DFT results

According to MACE-MPA-0 (machine-learned potential), hexagonal close-packed nickel has an energy relative to fcc of 14.81 meV/atom.
At the GFN1-xTB (tight binding) level, Ag (elemental silver) (No. 63) shows an energy relative to fcc of 48.92 meV/atom.
At the GFN1-xTB (tight binding) level, body-centered cubic platinum shows an energy relative to fcc of -2.39 meV/atom.